First-principles data

Within r²SCAN+rVV10 with HSE06 band edges, Fm-3m ScN(100) on Fm-3m CaF2(111) is found to have a valence offset (film less substrate) of 5.68 eV and a conduction offset (film less substrate) of -2.89 eV. Within r²SCAN+rVV10 with HSE06 band edges, a GeO₂ (101̄0) (P3₁21)/SnWO₄ (010) (Pnna) junction is found to have a valence offset (film less substrate) of -2.83 eV and a conduction offset (film less substrate) of 0.82 eV. Within r²SCAN+rVV10 with HSE06 band edges, a BaTiO₃ (110) (P4mm)/V₂MoO₈ (010) (Cmm2) junction is found to have a valence offset (film less substrate) of -0.43 eV and a conduction offset (film less substrate) of 0.91 eV. P4mm BaTiO3(110) on P31c Si3N4(10-10) was studied in r²SCAN+rVV10 with HSE06 band edges, where its valence offset (film less substrate) equals -1.79 eV and its conduction offset (film less substrate) equals -4.65 eV. an AlGaAs₂ (100) (P4̄m2) [zincblende (110)]/InP (110) (F4̄3m) junction was studied in r²SCAN+rVV10 (remark: not checked against measurements), where its valence offset (film less substrate) equals 0.10 eV and its conduction offset (film less substrate) equals 0.42 eV. a BaMoO₄ (001) (I4₁/a)/Bi₂GeO₅ (100) (Cmc2₁) junction was studied in r²SCAN+rVV10 with HSE06 band edges, where its valence offset (film less substrate) equals -0.65 eV. Within r²SCAN+rVV10 with HSE06 band edges, a Rb₂PbCl₆ (111) (Fm3̄m)/Mg₂Si (111) (Fm3̄m) junction is found to have a valence offset (film less substrate) of -2.19 eV and a conduction offset (film less substrate) of -0.45 eV. Within r²SCAN+rVV10 with HSE06 band edges, F-43m GaP(111)B on P-3m1 SnS2(0001) is found to have a valence offset (film less substrate) of 1.60 eV and a conduction offset (film less substrate) of 1.53 eV. Within r²SCAN+rVV10 with HSE06 band edges, Fm-3m RbF(100) on R3m BaTiO3(11-20) is found to have a valence offset (film less substrate) of -2.16 eV and a conduction offset (film less substrate) of 1.92 eV. Within r²SCAN+rVV10 with HSE06 band edges, a Ta₂O₅ (100) (C2/c)/MgTiO₃ (011̄2) (R3̄) junction is found to have a valence offset (film less substrate) of 0.65 eV and a conduction offset (film less substrate) of 0.07 eV. a ZnSe (100) (F4̄3m)/CuBr (100) (F4̄3m) junction, fit 2 was studied in r²SCAN+rVV10 with dielectric-dependent hybrid r²SCAN band edges (remark: not checked against measurements), where its valence offset (film less substrate) equals -0.71 eV and its conduction offset (film less substrate) equals -0.64 eV. Within r²SCAN+rVV10 with HSE06 band edges, F-43m GaP(110) on R-3m Sr3P2O8(0001) is found to have a valence offset (film less substrate) of 0.20 eV and a conduction offset (film less substrate) of -5.12 eV. an YOF (0001) (R3̄m)/Nb₂O₅ (001) (C2/c) junction was studied in r²SCAN+rVV10 with HSE06 band edges, where its valence offset (film less substrate) equals 0.24 eV and its conduction offset (film less substrate) equals 2.79 eV. a BeTe (110) (F4̄3m)/Si (110) (Fd3̄m) junction, fit 3 was studied in HSE06 (remark: this method missed its lab check), where its valence offset (film less substrate) equals -0.25 eV and its conduction offset (film less substrate) equals 1.00 eV. F-43m ZnS(110) on R-3c CaCO3(21-34) was studied in r²SCAN+rVV10 with HSE06 band edges, where its valence offset (film less substrate) equals 1.90 eV and its conduction offset (film less substrate) equals -1.83 eV. a BaTiO₃ (100) (Amm2)/LaOF (001) (P4/nmm) junction was studied in r²SCAN+rVV10 with HSE06 band edges, where its valence offset (film less substrate) equals -0.88 eV and its conduction offset (film less substrate) equals -3.76 eV.